At the B3LYP-D4/C-PCM with no outer waters level, aqueous C3H6O3 (singlet, protonated at alcohol O and carboxyl O; ligand, in any protonation state: L-lactate) shows a highest harmonic wavenumber of 3783 cm-1.
According to B3LYP-D4/C-PCM with no outer waters, [Ca(NH3)(OH)(H2O)4]⁺(aq) (octahedral structure, 2S + 1 = 1) has a highest harmonic wavenumber of 3879 cm-1.
According to B3LYP-D4/C-PCM with no outer waters, [Pd(C3H4N2)(OH)(H2O)2]⁺(aq) (square planar, singlet, ligand bound by 1 ring N, protonated at ring N; ligand, in any protonation state: imidazole) has a highest harmonic wavenumber of 3797 cm-1.
At the B3LYP-D4/C-PCM with no outer waters level, [Al(OH)2(H2O)3]⁺(aq) (trigonal-bipyramidal coordination, total spin 0) shows a highest harmonic wavenumber of 3851 cm-1.
At the B3LYP-D4/C-PCM with no outer waters level, aqueous C3H12N2²⁺ (singlet, protonated at amine N ×2; ligand, in any protonation state: 1,3-diaminopropane) shows a highest harmonic wavenumber of 3491 cm-1.
At the B3LYP-D4/C-PCM with no outer waters level, [SnF3(H2O)3]⁺(aq) (octahedral structure, 2S + 1 = 1) shows a highest harmonic wavenumber of 3756 cm-1.
According to B3LYP-D4/C-PCM with no outer waters, [Zn(C2H3O3)(H2O)4]⁺(aq) (octahedral, singlet, ligand bound by 1 alcohol OH and 1 carboxyl O, protonated at coordinated alcohol O; ligand, in any protonation state: glycolate) has a highest harmonic wavenumber of 3828 cm-1.
According to B3LYP-D4/C-PCM with no outer waters, [Sc(C2H6O7P2)(H2O)5]⁺(aq) (capped trigonal prismatic, singlet, ligand bound by 2 phosphoryl O, protonated at alcohol O and phosphoryl O ×2; ligand, in any protonation state: 1-hydroxyethane-1,1-diphosphonate) has a highest harmonic wavenumber of 3830 cm-1.
According to B3LYP-D4/C-PCM with no outer waters, [Ga(H3SiO4)(OH)(H2O)4]⁺(aq) (octahedral, singlet, ligand bound by 1 O, protonated at O ×3; ligand, in any protonation state: silicate) has a highest harmonic wavenumber of 3821 cm-1.
At the B3LYP-D4/C-PCM with no outer waters level, [Ge(C2H4NO2)2(OH)2] (solvent: water) (octahedral, singlet, ligand bound by 2 amine N and 2 carboxyl O; ligand, in any protonation state: glycinate) shows a highest harmonic wavenumber of 3800 cm-1.
According to B3LYP-D4/C-PCM with no outer waters, the aqueous species Ru(C2H7NO)(H2O)4²⁺ (octahedral, singlet, ligand bound by 1 alcohol OH and 1 amine N, protonated at coordinated alcohol O; ligand, in any protonation state: ethanolamine) has a highest harmonic wavenumber of 3812 cm-1.
According to B3LYP-D4/C-PCM with no outer waters, [WO2(OH)2(H2O)2] (solvent: water) (distorted octahedral, S = 0) has a highest harmonic wavenumber of 3812 cm-1.